Computed values

BiSiSe3 [R-3, no. 148], p-type conduction | r2SCAN+SOC (remark: The undoped crystal's own electrons and holes change the coefficient by 10 μV/K or more up to 10¹⁸ per cm³ at 600 K and up to 10¹⁹ at 900 K, and the second set's often at heavier doping and lower temperature too. Those values hang on the gap, and on giving electrons and holes the same relaxation time. r2SCAN usually makes a gap too narrow. HSE06 gives these bands a gap of 0.72 eV) | Seebeck coefficient at 300 K (doping 1e+18 per cm³) 403 μV/K | Seebeck coefficient at 300 K (doping 1e+19 per cm³) 216 μV/K | Seebeck coefficient at 300 K (doping 1e+20 per cm³) 83 μV/K | Seebeck coefficient at 300 K (doping 1e+21 per cm³) 29 μV/K